Relaxed structures from a DFT study of an O vacancy near the interface of amorphous ZrO2 on amorphous Al2O3

They can include metastable forms and reference structures, such as a clean host or a free molecule. Learned potentials proposed many of the starting structures, and made any amorphous part.

A periodic cell (Al52O157Zr40), relaxed in r2SCAN:
249
Lattice="11 0 0 0 11 0 0 0 23.5601" pbc="T T T"
O 0.688 4.503 0.132
Al 3.268 7.129 0.084
Zr 0.008 6.555 0.161
Zr 4.613 2.245 0.425
Zr 1.092 9.46 0.37
O 9.587 3.091 0.506
O 3.723 5.404 0.546
O 7.047 7.219 0.539
O 2.291 0.144 0.564
Zr 8.11 1.777 0.804
O 10.064 8.287 1.036
Zr 8.001 8.903 1.04
Zr 4.46 9.978 1.046
O 1.639 7.551 1.272
O 4.355 7.768 1.425
O 8.579 10.921 1.393
O 7.421 4.968 1.606
O 0.829 1.942 1.651
O 6.291 9.809 1.758
Zr 5.35 5.798 1.878
O 4.325 1.056 1.988
O 4.984 3.662 2.015
O 10.203 5.864 2.111
Zr 10.984 3.806 2.154
O 0.73 9.822 2.374
O 6.942 1.605 2.57
O 3.307 9.861 2.724
Zr 2.063 0.598 2.752
Zr 10.621 8.072 3.043
O 1.609 4.326 3.055
O 8.479 8.938 3.105
Zr 2.973 7.929 3.29
Zr 8.279 5.352 3.412
O 3.934 6.136 3.38
O 6.636 6.715 3.381
Zr 7.427 10.779 3.453
Zr 5.183 2.373 3.591
O 9.484 3.611 3.574
O 1.236 7.092 3.92
O 9.083 0.761 4.147
O 3.284 1.597 4.099
O 6.933 3.933 4.225
O 9.382 6.975 4.393
O 6.025 9.573 4.448
O 0.968 0.767 4.45
Zr 2.67 4.969 4.595
O 4.399 3.871 4.745
Zr 7.447 7.962 4.882
Zr 8.349 2.505 5.019
O 10.879 8.987 4.955
O 6.507 1.437 5.139
O 3.427 8.395 5.222
Zr 10.396 10.869 5.506
O 1.776 3.407 5.64
O 8.434 9.745 5.62
O 7.526 5.995 5.7
Zr 2.341 1.436 5.962
Zr 5.831 4.762 6.007
Zr 10.916 7.176 6.047
O 1.62 5.935 6.139
Zr 4.788 9.53 6.153
O 4.172 0.504 6.305
O 9.999 1.95 6.269
O 10.21 5.197 6.273
O 4.19 5.961 6.372
O 7.675 3.474 6.723
O 6.506 8.369 6.673
O 1.306 10.892 6.754
Zr 0.749 4.167 7.226
O 4.888 3.366 7.3
O 1.121 8.127 7.428
Zr 5.777 1.536 7.519
Zr 8.515 5.252 7.527
Zr 2.936 6.974 7.562
O 9.396 7.348 7.632
Zr 7.823 9.767 7.58
O 9.934 10.485 7.568
O 7.79 0.873 7.737
O 1.581 2.358 7.926
O 5.83 10.434 7.92
O 6.448 5.391 7.986
O 3.769 8.811 7.988
Zr 9.591 1.656 8.288
O 10.03 3.742 8.381
Zr 0.765 9.917 8.44
O 1.545 5.557 8.539
O 4.053 1.13 8.879
Zr 5.185 4.369 9.161
O 6.246 2.587 9.331
O 4.053 6.195 9.379
O 0.018 0.756 9.54
O 8.643 5.6 9.539
O 8.411 9.322 9.484
Zr 4.356 10.194 9.533
Zr 2.285 1.858 9.795
O 3.264 3.732 9.754
O 2.23 10.519 9.772
Zr 9.485 7.467 9.866
O 0.094 8.756 10.041
O 8.988 2.2 10.181
O 5.778 8.571 10.165
Zr 2.125 5.358 10.442
O 2.286 7.434 10.545
O 0.895 3.703 10.642
O 5.893 0.073 10.68
Zr 9.592 4.115 10.709
Zr 4.384 7.461 11.032
O 10.686 6.104 11.075
Zr 5.693 2.05 11.216
Zr 7.299 9.663 11.186
O 5.487 4.207 11.302
Zr 10.207 0.901 11.491
O 3.765 1.669 11.465
O 8.327 7.758 11.48
O 3.674 9.308 11.452
Zr 1.551 9.066 11.594
O 1.359 1.427 11.756
O 8.262 0.331 11.976
O 8.474 4.496 12.204
O 3.442 5.851 12.234
O 10.93 10.122 12.326
O 10.292 2.716 12.363
Al 0.971 3.195 12.375
Al 5.411 5.322 12.758
Al 2.788 1.214 12.908
Al 10.728 6.3 12.859
O 6.505 2.021 13.035
Al 7.495 7.246 13.02
O 1.089 7.493 13.045
O 6.981 9.044 13.125
O 0.818 4.869 13.175
O 2.115 10.439 13.422
Al 8.119 1.26 13.592
O 2.294 2.909 13.555
O 9.08 6.418 13.708
Al 2.571 6.6 13.706
O 4.262 0.588 13.813
O 9.819 0.706 13.916
O 6.532 4.529 14.006
Al 8.305 4.485 14.003
O 3.535 8.101 14.072
Al 0.325 10.663 14.089
Al 3.596 9.964 14.419
Al 5.646 1.414 14.458
O 8.626 2.785 14.484
O 4.519 5.699 14.487
O 7.037 0.34 14.774
Al 6.862 9.546 14.829
Al 1.591 4.069 14.853
O 6.739 7.311 14.887
O 0.89 1.191 15.062
Al 10.235 2.118 15.076
Al 4.893 7.447 15.097
O 2.072 5.799 15.245
O 10.879 3.82 15.437
Al 5.45 4.46 15.388
O 5.154 9.405 15.385
O 10.847 9.609 15.413
O 5.246 2.665 15.668
O 8.257 9.098 15.819
O 8.416 5.173 15.91
Al 8.243 7.211 15.989
O 3.111 10.79 15.952
Al 2.202 1.316 16.223
O 2.43 3.165 16.179
O 10.016 7.02 16.36
O 9.691 1.2 16.511
Al 9.315 10.383 16.532
Al 10.264 5.153 16.564
O 4.281 7.175 16.748
Al 0.057 8.411 16.693
Al 2.338 6.228 16.995
O 5.849 4.841 17.084
Al 4.307 10.254 17.207
O 1.639 7.881 17.345
Al 5.542 2.292 17.443
Al 7.661 4.668 17.496
O 0.756 5.452 17.498
O 7.265 2.82 17.57
O 7.363 7.055 17.6
O 5.366 0.599 17.664
Al 8.556 1.641 17.747
O 10.332 9.648 17.815
O 8.019 10.97 17.774
O 2.501 1.507 17.934
Al 5.604 7.499 17.895
Al 2.53 3.35 17.977
O 9.574 4.367 18.077
O 3.199 5.115 18.115
O 5.491 9.213 18.092
O 2.937 10.039 18.395
O 4.418 3.095 18.623
Al 4.912 4.911 18.672
Al 6.76 10.273 18.775
Al 2.102 8.623 18.89
O 1.13 3.499 19.117
Al 0.144 5.017 19.179
O 7.596 5.093 19.249
O 9.148 2.035 19.333
O 5.304 6.547 19.321
Al 7.972 6.964 19.409
Al 10.654 10.341 19.415
Al 2.646 0.475 19.458
O 9.701 6.87 19.628
O 7.574 8.858 19.6
O 0.817 0.605 19.723
Al 8.785 3.818 19.77
O 0.659 8.964 19.852
O 1.097 6.216 20.149
O 3.033 7.889 20.16
O 6.654 0.399 20.252
Al 0.935 2.276 20.382
O 2.694 1.974 20.482
O 5.298 4.421 20.471
Al 3.926 3.185 20.606
Al 10.971 7.524 20.594
O 9.411 10.749 20.568
Al 8.221 1.243 20.693
O 10.227 4.234 20.724
O 3.714 10.611 20.75
O 7.783 3.008 21.021
Al 2.666 6.288 21
O 7.239 6.98 21.136
Al 5.705 6.084 21.166
O 2.934 4.506 21.348
Al 7.215 8.726 21.322
Al 5.242 0.265 21.442
Al 3.939 8.852 21.383
O 5.028 2.206 21.604
O 5.629 9.359 21.694
Al 6.346 3.453 21.837
O 4.303 6.938 21.931
O 0.398 2.397 22.091
O 0.025 8.047 22.296
Al 9.479 10.607 22.322
O 8.415 0.996 22.474
Al 10.307 3.849 22.54
O 6.377 5.069 22.574
O 8.345 9.273 22.572
O 1.926 6.347 22.656
O 9.379 5.496 22.94
O 3.084 8.915 23.038
Al 2.456 4.541 23.12
O 0.02 10.945 23.063
O 5.073 0.342 23.225
O 2.728 2.767 23.437
Al 1.233 1.526 23.48
O 6.553 2.707 23.501
Al 7.719 5.689 23.534

A periodic cell (Al52O157Zr40, charge +2), relaxed in HSE06:
249
Lattice="11 0 0 0 11 0 0 0 23.5601" pbc="T T T"
O 0.703 4.508 0.142
Zr 0.008 6.536 0.181
Zr 4.596 2.221 0.427
Zr 1.077 9.452 0.356
O 2.273 0.132 0.538
O 9.588 3.07 0.516
O 3.821 5.359 0.507
O 7.02 7.2 0.505
Zr 8.091 1.798 0.806
O 9.949 8.189 1.03
Zr 7.978 8.844 1.033
Zr 4.418 9.984 1.037
O 4.317 7.707 1.44
O 8.484 10.922 1.412
O 1.394 7.591 1.453
O 0.832 1.928 1.643
O 7.401 4.944 1.582
O 6.239 9.747 1.735
Zr 5.349 5.726 1.925
O 4.34 1.011 1.983
O 4.962 3.62 2.052
O 10.181 5.771 2.109
Zr 10.987 3.784 2.163
O 0.597 9.886 2.311
O 6.948 1.625 2.634
O 3.186 9.793 2.637
Zr 1.983 0.549 2.726
Zr 10.65 8.053 2.994
O 1.587 4.282 3.111
O 8.468 8.925 3.098
Zr 2.929 7.841 3.213
Zr 7.398 10.74 3.316
Zr 8.297 5.305 3.363
O 3.908 6.061 3.379
O 6.663 6.652 3.389
Zr 5.136 2.338 3.603
O 9.46 3.535 3.553
O 1.211 7.023 3.993
O 3.234 1.543 4.069
O 8.941 0.651 4.293
O 6.949 3.933 4.254
O 0.911 0.712 4.44
O 9.389 6.924 4.359
O 6.109 9.589 4.465
Zr 2.679 4.912 4.622
O 4.4 3.822 4.785
Zr 7.49 7.916 4.874
O 10.917 8.943 4.904
Zr 8.32 2.488 5.014
O 3.456 8.376 5.067
O 6.379 1.526 5.26
Zr 10.359 10.767 5.511
O 1.803 3.331 5.665
O 7.522 5.962 5.767
O 8.54 9.491 5.751
Zr 2.296 1.352 5.9
Zr 5.814 4.733 6.049
Zr 10.977 7.086 5.953
Zr 4.793 9.404 6.061
O 4.117 0.379 6.245
O 10.225 5.097 6.244
O 1.624 5.84 6.186
O 10.005 1.914 6.303
O 4.168 5.9 6.417
O 6.48 8.28 6.639
O 7.747 3.426 6.731
O 1.264 10.817 6.723
Zr 0.732 4.066 7.205
Zr 5.724 1.396 7.327
O 4.941 3.266 7.344
O 1.08 8.051 7.448
Zr 8.508 5.217 7.481
O 9.513 7.147 7.635
Zr 7.777 9.669 7.607
O 9.89 10.464 7.571
Zr 2.856 6.82 7.676
O 7.718 0.788 7.758
O 5.776 10.332 7.814
O 1.615 2.266 7.95
O 6.457 5.253 8.035
O 3.799 8.657 7.968
Zr 9.512 1.573 8.253
O 10.006 3.738 8.441
Zr 0.724 9.923 8.403
O 1.583 5.331 8.563
O 4.092 1.037 8.793
Zr 5.197 4.19 9.192
O 4.035 5.988 9.309
Zr 4.226 10.108 9.339
O 8.412 9.018 9.401
O 10.856 0.629 9.55
O 6.186 2.421 9.555
O 8.554 5.61 9.587
Zr 9.75 7.443 9.69
O 2.202 10.516 9.683
Zr 2.379 1.828 9.777
O 3.373 3.617 10.078
O 0.157 8.774 10.071
O 8.957 2.189 10.162
O 2.262 7.346 10.265
O 6.011 10.322 10.428
O 0.903 3.551 10.502
Zr 2.057 5.292 10.542
Zr 9.777 3.997 10.551
O 6.324 7.497 10.782
O 10.879 5.935 10.944
Zr 4.351 7.171 10.934
Al 7.501 6.113 10.993
Zr 5.982 1.218 11.065
O 5.991 4.948 11.06
O 3.764 9.078 11.19
O 3.995 1.221 11.379
O 8.684 7.466 11.442
Zr 7.473 9.19 11.423
Zr 10.128 0.865 11.484
Zr 1.617 8.987 11.558
O 1.45 1.394 11.655
O 8.066 0.323 11.861
O 8.302 4.675 11.923
O 10.312 2.779 12.232
O 3.437 5.968 12.177
Al 1.062 3.074 12.288
O 10.952 10.136 12.275
Al 6.718 4.056 12.411
O 6.631 2.332 12.632
Al 2.91 1.151 12.838
Al 0.013 6.169 12.777
O 1.147 4.776 12.92
O 1.267 7.459 12.898
O 6.745 9.204 13.149
O 2.152 10.438 13.312
Al 8.015 1.36 13.549
O 2.334 2.769 13.517
O 9.759 0.786 13.759
O 9.716 5.916 13.84
Al 2.84 6.58 13.794
O 4.27 0.631 13.917
O 6.764 4.808 13.976
Al 0.308 10.705 14.031
O 3.548 8.207 14.157
Al 8.562 4.701 14.268
O 8.633 2.905 14.356
Al 3.528 10.007 14.451
O 6.976 0.448 14.671
O 4.443 5.928 14.669
Al 1.628 4.039 14.786
Al 6.8 9.521 14.86
O 0.796 1.216 15.016
Al 10.204 2.183 15.002
Al 5.434 1.209 15.077
O 1.995 5.807 15.205
Al 5.536 4.722 15.25
Al 4.845 7.596 15.28
O 6.609 7.589 15.259
O 10.883 3.863 15.375
O 10.811 9.693 15.373
O 5.33 2.96 15.458
O 5.08 9.625 15.493
O 8.25 9.273 15.848
O 2.896 10.74 15.949
O 8.398 5.281 16.008
O 2.4 3.146 16.143
Al 2.102 1.316 16.209
Al 8.155 7.446 16.166
O 9.581 1.306 16.426
O 9.925 7.166 16.436
Al 10.248 5.276 16.53
Al 9.318 10.507 16.516
Al 0.027 8.523 16.68
O 5.157 0.933 16.868
O 4.23 7.439 16.936
Al 2.248 6.284 16.965
O 5.85 4.882 17.076
Al 4.292 10.333 17.111
Al 5.499 2.646 17.255
O 1.593 7.958 17.325
O 0.697 5.547 17.497
O 7.246 2.9 17.564
Al 7.666 4.723 17.559
Al 8.523 1.727 17.743
O 8 0.062 17.808
O 7.361 7.186 17.767
O 10.347 9.799 17.796
O 2.417 1.528 17.92
Al 2.501 3.374 17.939
O 3.155 5.174 18.031
Al 5.614 7.713 18.005
O 9.562 4.418 18.078
O 5.585 9.489 18.151
O 3.012 10.099 18.413
O 4.366 3.161 18.549
Al 4.842 5.029 18.616
Al 2.129 8.681 18.858
Al 6.984 10.23 18.931
O 1.121 3.574 19.093
Al 0.116 5.093 19.182
O 9.136 2.079 19.326
O 7.614 5.13 19.306
O 5.282 6.626 19.341
Al 10.662 10.406 19.427
Al 2.61 0.532 19.456
Al 8.031 6.957 19.489
O 9.759 6.83 19.684
O 7.703 8.852 19.724
O 0.806 0.665 19.764
Al 8.807 3.845 19.788
O 0.656 9.004 19.818
O 6.661 0.448 20.25
O 1.117 6.236 20.192
O 3.002 7.945 20.187
O 2.688 2.045 20.443
Al 0.924 2.364 20.374
O 5.279 4.446 20.399
Al 3.921 3.24 20.581
Al 0.021 7.566 20.612
O 9.403 10.799 20.576
Al 8.236 1.293 20.707
O 10.259 4.212 20.739
O 3.68 10.674 20.779
O 7.803 3.035 21.046
Al 2.668 6.323 21.028
Al 5.726 6.068 21.117
O 7.249 6.974 21.177
Al 5.23 0.302 21.43
O 2.94 4.546 21.368
Al 7.202 8.701 21.404
Al 3.914 8.93 21.366
O 5.013 2.237 21.59
O 5.619 9.386 21.643
Al 6.342 3.443 21.833
O 4.343 6.945 21.896
O 0.408 2.402 22.102
O 0.083 8.058 22.328
Al 9.459 10.63 22.328
O 8.403 1.017 22.493
O 6.378 5.053 22.531
Al 10.315 3.843 22.557
O 8.336 9.296 22.605
O 1.989 6.386 22.747
O 9.382 5.485 22.953
Al 2.476 4.542 23.133
O 3.12 8.89 23.066
O 10.998 10.924 23.078
O 5.042 0.342 23.212
O 2.735 2.767 23.448
Al 1.233 1.528 23.472
O 6.527 2.694 23.513
Al 7.705 5.674 23.506
Al 3.486 7.081 23.524

A periodic cell (Al52O157Zr40, charge +1, net moment 1 μB), relaxed in HSE06:
249
Lattice="11 0 0 0 11 0 0 0 23.5601" pbc="T T T"
Al 3.266 7.134 0.106
O 0.695 4.508 0.155
Zr 0.007 6.554 0.167
Zr 4.61 2.234 0.439
O 7.119 7.282 0.436
Zr 1.1 9.464 0.401
O 9.602 3.078 0.528
O 2.288 0.147 0.592
O 3.718 5.41 0.564
Zr 8.119 1.788 0.827
O 10.093 8.275 1.061
Zr 8.048 8.902 1.066
Zr 4.469 9.977 1.057
O 1.649 7.556 1.268
O 4.365 7.754 1.441
O 8.564 10.938 1.418
O 7.399 5.012 1.588
O 0.847 1.945 1.683
O 6.303 9.794 1.744
Zr 5.315 5.755 1.91
O 4.347 1.052 1.998
O 4.978 3.646 2.009
O 10.217 5.851 2.109
Zr 10.991 3.81 2.17
O 0.743 9.807 2.387
O 6.961 1.619 2.606
O 3.306 9.85 2.698
Zr 2.059 0.575 2.772
O 1.589 4.312 3.101
Zr 10.65 8.035 3.069
O 8.487 8.938 3.116
Zr 2.981 7.913 3.257
Zr 8.266 5.342 3.399
O 3.926 6.117 3.388
O 6.646 6.704 3.369
Zr 7.406 10.767 3.401
Zr 5.167 2.367 3.604
O 9.465 3.59 3.558
O 1.263 7.064 3.906
O 3.299 1.541 4.131
O 9.018 0.686 4.233
O 6.937 3.928 4.211
O 9.394 6.946 4.383
O 0.961 0.718 4.462
O 6.085 9.606 4.482
Zr 2.662 4.966 4.614
O 4.402 3.89 4.699
Zr 7.468 7.949 4.876
Zr 8.342 2.485 5.005
O 10.916 8.941 4.96
O 3.479 8.402 5.137
O 6.438 1.488 5.178
Zr 10.392 10.804 5.531
O 1.815 3.377 5.655
O 7.535 5.977 5.684
O 8.52 9.581 5.695
Zr 2.314 1.386 5.967
Zr 5.837 4.748 5.974
Zr 10.915 7.142 6.074
O 1.615 5.912 6.16
Zr 4.787 9.457 6.159
O 10.019 1.914 6.264
O 10.235 5.163 6.293
O 4.118 0.422 6.38
O 4.169 5.902 6.431
O 7.751 3.468 6.682
O 6.498 8.326 6.652
O 1.258 10.854 6.766
O 4.911 3.289 7.199
Zr 0.772 4.113 7.224
Zr 5.771 1.442 7.418
O 1.121 8.083 7.449
Zr 8.529 5.228 7.5
O 7.786 0.8 7.627
Zr 2.897 6.888 7.644
Zr 7.815 9.699 7.585
O 9.917 10.451 7.598
O 9.428 7.278 7.657
O 1.641 2.305 7.924
O 6.464 5.325 7.939
O 5.831 10.367 7.943
O 3.787 8.723 7.961
Zr 9.563 1.597 8.241
O 10.066 3.692 8.401
Zr 0.743 9.87 8.449
O 1.574 5.441 8.545
O 4.136 1.061 9.05
Zr 5.163 4.285 9.03
O 6.244 2.464 9.174
O 4.066 6.074 9.394
O 0.006 0.726 9.519
O 8.664 5.535 9.523
O 8.37 9.203 9.484
Zr 4.332 10.049 9.518
O 2.228 10.475 9.723
Zr 2.256 1.773 9.817
O 3.289 3.629 9.792
Zr 9.483 7.397 9.883
O 8.971 2.176 10.109
O 0.062 8.712 10.051
O 5.757 8.455 10.21
O 2.287 7.386 10.359
Zr 2.179 5.287 10.473
O 0.883 3.676 10.633
Zr 9.678 4.039 10.585
O 5.831 10.895 10.767
Zr 5.518 1.834 10.932
O 5.666 4.134 11.019
Zr 4.353 7.327 11.048
O 10.688 6.056 11.07
Zr 7.298 9.542 11.199
Zr 10.172 0.839 11.45
O 3.617 9.172 11.426
O 3.653 1.605 11.498
O 8.35 7.68 11.534
Zr 1.522 8.952 11.593
O 1.272 1.407 11.762
O 8.246 0.258 11.896
O 8.406 4.496 12.14
O 10.192 2.71 12.244
O 3.288 5.902 12.209
Al 6.743 4.068 12.347
O 10.913 10.087 12.31
Al 0.889 3.145 12.369
O 6.652 2.291 12.596
Al 10.834 6.266 12.841
Al 2.717 1.222 12.95
O 1.164 7.461 13.021
O 0.712 4.769 13.19
Al 7.638 7.274 13.164
O 7.112 9.04 13.181
Al 8.044 1.386 13.432
O 2.071 10.464 13.39
O 2.188 2.874 13.569
O 9.207 6.343 13.717
O 9.761 0.762 13.842
Al 2.796 6.578 13.815
O 4.189 0.665 13.907
O 6.717 4.775 13.96
O 3.551 8.201 14.146
Al 0.266 10.685 14.052
Al 8.518 4.626 14.166
O 8.605 2.861 14.424
Al 3.51 10 14.406
O 6.968 0.492 14.586
O 4.422 5.942 14.684
Al 1.504 4.057 14.838
Al 6.899 9.71 14.789
O 6.81 7.329 14.934
Al 5.416 1.257 14.99
O 0.802 1.188 15.078
Al 10.165 2.13 15.054
Al 5.499 4.719 15.236
O 1.968 5.795 15.245
Al 4.938 7.603 15.19
O 5.205 9.557 15.369
O 10.78 9.658 15.409
O 5.271 2.969 15.451
O 10.777 3.862 15.451
O 8.208 9.229 15.862
O 8.419 5.235 15.986
O 2.95 10.688 15.954
Al 8.202 7.369 16.138
Al 2.125 1.28 16.236
O 2.328 3.139 16.183
O 9.967 7.107 16.419
O 9.601 1.251 16.491
Al 9.329 10.452 16.546
Al 10.207 5.193 16.619
Al 0.049 8.48 16.698
O 5.178 0.9 16.789
O 4.414 7.527 16.87
Al 2.175 6.211 16.988
O 5.86 4.869 17.057
Al 4.332 10.29 17.095
Al 5.482 2.606 17.231
O 1.622 7.907 17.334
O 7.229 2.844 17.541
Al 7.651 4.648 17.521
O 0.667 5.485 17.552
O 7.369 7.214 17.716
O 8.011 0.014 17.834
Al 8.513 1.685 17.77
O 10.348 9.732 17.824
O 2.487 1.495 17.936
Al 2.523 3.347 17.962
O 3.178 5.184 18.029
Al 5.66 7.756 18.048
O 9.539 4.343 18.1
O 5.614 9.529 18.173
O 3.036 10.06 18.402
O 4.386 3.16 18.541
Al 4.878 5.038 18.617
Al 2.156 8.649 18.868
Al 7.01 10.216 18.99
O 1.15 3.533 19.132
Al 0.13 5.04 19.244
O 9.112 2.069 19.346
O 7.595 5.114 19.253
O 5.312 6.642 19.351
Al 10.69 10.376 19.441
Al 2.664 0.486 19.468
Al 8.011 6.926 19.483
O 9.745 6.807 19.67
O 0.849 0.627 19.766
Al 8.791 3.842 19.793
O 7.677 8.802 19.761
O 0.68 8.972 19.817
O 1.133 6.227 20.165
O 3.035 7.922 20.183
O 6.681 0.441 20.284
Al 0.983 2.31 20.404
O 5.284 4.462 20.407
O 2.739 2.007 20.452
Al 3.947 3.233 20.598
Al 0.015 7.538 20.599
O 9.424 10.788 20.57
Al 8.244 1.297 20.736
O 10.243 4.224 20.745
O 3.723 10.632 20.776
Al 2.681 6.312 21.034
O 7.803 3.053 21.064
Al 5.684 6.077 21.175
O 7.254 6.915 21.193
O 2.952 4.526 21.369
Al 3.941 8.873 21.408
Al 5.25 0.276 21.457
Al 7.227 8.642 21.473
O 5.039 2.238 21.602
O 5.648 9.357 21.686
Al 6.354 3.448 21.875
O 4.299 6.95 21.947
O 0.43 2.406 22.109
O 0.036 8.044 22.3
Al 9.502 10.633 22.327
O 8.449 1.023 22.497
Al 10.32 3.845 22.57
O 6.332 5.056 22.591
O 8.385 9.305 22.611
O 1.925 6.349 22.677
O 9.385 5.483 22.953
Al 2.462 4.544 23.136
O 3.102 8.927 23.066
O 0.036 10.941 23.08
O 5.058 0.344 23.228
Al 1.242 1.534 23.514
O 6.555 2.68 23.522
O 2.742 2.772 23.453
Al 7.708 5.706 23.507

A periodic cell (Al52O157Zr40, charge +1, net moment 1 μB), relaxed in HSE06:
249
Lattice="11 0 0 0 11 0 0 0 23.5601" pbc="T T T"
Al 3.263 7.141 0.114
O 0.703 4.52 0.159
Zr 0.004 6.564 0.169
Zr 4.628 2.233 0.429
O 7.12 7.309 0.413
Zr 1.096 9.473 0.397
O 9.615 3.089 0.532
O 2.286 0.147 0.588
O 3.719 5.413 0.564
Zr 8.134 1.778 0.803
O 10.085 8.287 1.047
Zr 8.034 8.941 1.066
Zr 4.474 9.979 1.073
O 1.646 7.561 1.278
O 8.602 10.932 1.365
O 4.361 7.744 1.46
O 7.386 5.028 1.575
O 0.87 1.96 1.683
O 6.302 9.822 1.772
Zr 5.305 5.748 1.913
O 4.313 1.046 1.986
O 4.971 3.638 2.015
O 10.209 5.858 2.101
Zr 0.008 3.823 2.168
O 0.719 9.832 2.379
O 6.929 1.587 2.491
O 3.284 9.826 2.698
Zr 2.068 0.57 2.768
O 1.6 4.327 3.118
Zr 10.607 8.082 3.053
O 8.486 8.942 3.116
Zr 2.966 7.895 3.275
Zr 8.261 5.337 3.38
O 3.919 6.09 3.411
O 6.639 6.706 3.358
Zr 7.402 10.797 3.476
Zr 5.205 2.316 3.576
O 9.475 3.609 3.553
O 1.207 7.135 3.937
O 9.105 0.735 4.117
O 3.355 1.453 4.159
O 6.931 3.894 4.191
O 9.369 6.938 4.372
O 0.985 0.717 4.466
O 6.036 9.539 4.466
Zr 2.721 4.894 4.64
O 4.426 3.794 4.753
Zr 7.449 7.942 4.844
O 6.574 1.332 4.955
Zr 8.356 2.479 4.965
O 10.831 8.957 4.969
O 3.477 8.381 5.155
Zr 10.379 10.835 5.495
O 1.811 3.304 5.634
O 8.41 9.737 5.623
O 7.5 5.957 5.668
Zr 2.357 1.344 5.971
Zr 5.856 4.671 6.009
Zr 10.935 7.114 5.998
O 1.613 5.866 6.113
Zr 4.805 9.421 6.17
O 9.984 1.886 6.268
O 10.232 5.153 6.286
O 4.184 0.411 6.469
O 4.153 5.801 6.462
O 6.52 8.303 6.644
O 7.753 3.468 6.651
O 1.267 10.838 6.766
Zr 0.761 4.051 7.186
O 4.981 3.194 7.298
O 1.091 8.05 7.405
Zr 8.523 5.231 7.466
Zr 2.846 6.83 7.643
O 9.375 7.294 7.617
Zr 7.814 9.685 7.569
O 9.89 10.451 7.573
Zr 5.662 1.343 7.729
O 7.696 0.807 7.773
O 1.738 2.269 7.936
O 3.78 8.637 7.944
O 6.456 5.291 7.955
O 5.832 10.237 8.053
Zr 9.544 1.566 8.251
O 10.083 3.643 8.382
Zr 0.733 9.847 8.43
O 1.645 5.286 8.477
Zr 5.139 4.317 9.1
O 4.186 0.894 9.203
O 4.029 6.098 9.429
O 0.029 0.716 9.497
O 6.153 2.526 9.497
O 8.684 5.506 9.487
O 8.357 9.195 9.476
Zr 4.306 9.745 9.605
Zr 2.304 1.823 9.848
Zr 9.464 7.387 9.837
O 2.222 10.303 9.806
O 3.321 3.624 9.858
O 10.932 8.788 10.014
O 8.984 2.161 10.106
O 1.91 7.32 10.089
O 5.87 8.3 10.218
Zr 2.091 5.403 10.471
O 0.874 3.69 10.621
Zr 9.699 4.023 10.56
O 5.68 10.634 10.992
Zr 5.52 1.548 11.098
O 5.744 4.903 11.051
O 10.672 6.051 11.056
Zr 4.821 6.923 11.172
Zr 7.357 9.497 11.213
O 3.644 8.72 11.332
Zr 10.199 0.815 11.435
Zr 1.536 8.834 11.441
O 8.366 7.655 11.536
O 3.659 1.695 11.571
O 1.288 1.425 11.736
O 8.166 0.328 11.843
O 8.455 4.507 12.129
O 10.2 2.687 12.235
O 3.241 5.993 12.168
Al 6.76 4.216 12.277
O 10.947 10.08 12.275
Al 0.89 3.162 12.354
O 6.619 2.447 12.541
Al 10.815 6.268 12.826
Al 2.692 1.238 12.982
O 1.149 7.452 12.998
O 0.707 4.781 13.172
Al 7.667 7.277 13.197
O 7.205 9.052 13.206
Al 8.053 1.444 13.387
O 2.101 10.497 13.383
O 2.168 2.888 13.576
O 9.219 6.351 13.727
O 9.756 0.749 13.803
Al 2.756 6.654 13.793
O 4.221 0.687 13.882
O 6.748 4.832 13.935
Al 0.283 10.664 14.016
Al 8.537 4.631 14.163
O 3.528 8.239 14.194
O 8.61 2.867 14.401
Al 3.515 10.029 14.411
O 6.957 0.542 14.522
O 4.443 5.98 14.616
Al 1.499 4.083 14.829
Al 6.916 9.761 14.782
O 6.816 7.34 14.946
Al 5.416 1.292 14.992
Al 10.172 2.127 15.022
O 0.799 1.187 15.057
Al 5.518 4.761 15.206
O 1.982 5.817 15.229
Al 4.938 7.631 15.192
O 5.281 3.009 15.424
O 10.769 3.876 15.43
O 5.225 9.588 15.358
O 10.791 9.662 15.392
O 8.209 9.263 15.865
O 8.426 5.236 15.98
O 2.973 10.74 15.95
Al 8.202 7.404 16.146
Al 2.108 1.305 16.235
O 2.313 3.159 16.178
O 9.963 7.127 16.418
O 9.6 1.266 16.467
Al 9.346 10.471 16.54
Al 10.207 5.205 16.612
Al 0.058 8.493 16.691
O 5.199 0.941 16.781
O 4.427 7.524 16.867
O 5.86 4.878 17.043
Al 2.179 6.229 16.977
Al 4.343 10.338 17.1
Al 5.494 2.659 17.213
O 1.632 7.925 17.327
O 7.242 2.866 17.525
Al 7.657 4.668 17.514
O 0.67 5.503 17.537
O 7.371 7.228 17.714
O 8.025 0.031 17.831
Al 8.523 1.702 17.756
O 10.367 9.754 17.812
O 2.483 1.512 17.931
Al 2.526 3.366 17.958
O 3.179 5.203 18.017
Al 5.665 7.777 18.048
O 9.548 4.362 18.098
O 5.621 9.552 18.158
O 3.043 10.08 18.395
O 4.388 3.181 18.524
Al 4.875 5.059 18.61
Al 2.165 8.665 18.864
Al 7.02 10.23 18.985
O 1.152 3.553 19.126
Al 0.132 5.059 19.237
O 7.6 5.128 19.245
O 9.126 2.082 19.331
O 5.314 6.659 19.346
Al 10.697 10.391 19.436
Al 2.664 0.503 19.468
Al 8.016 6.938 19.482
O 9.752 6.82 19.665
O 0.851 0.646 19.763
Al 8.798 3.855 19.785
O 7.673 8.81 19.754
O 0.686 8.985 19.809
O 1.139 6.242 20.159
O 3.038 7.937 20.181
O 6.682 0.452 20.273
O 2.741 2.026 20.442
Al 0.983 2.332 20.401
O 5.28 4.476 20.394
Al 3.948 3.248 20.599
Al 0.022 7.552 20.597
O 9.425 10.793 20.556
Al 8.249 1.307 20.715
O 10.248 4.232 20.742
O 3.719 10.645 20.777
O 7.797 3.061 21.036
Al 2.682 6.326 21.037
Al 5.684 6.088 21.17
O 7.258 6.922 21.185
O 2.952 4.538 21.367
Al 3.942 8.883 21.412
Al 5.252 0.282 21.453
Al 7.228 8.648 21.471
O 5.04 2.247 21.594
O 5.649 9.366 21.671
Al 6.36 3.455 21.866
O 4.3 6.958 21.944
O 0.441 2.423 22.109
O 0.045 8.055 22.297
Al 9.503 10.642 22.321
O 8.46 1.041 22.468
Al 10.324 3.855 22.573
O 6.334 5.066 22.578
O 8.385 9.317 22.598
O 1.926 6.359 22.679
O 9.386 5.493 22.949
Al 2.465 4.549 23.134
O 3.11 8.93 23.074
O 0.047 10.951 23.059
O 5.064 0.34 23.226
O 2.758 2.777 23.444
Al 1.253 1.543 23.51
O 6.563 2.691 23.501
Al 7.704 5.731 23.493
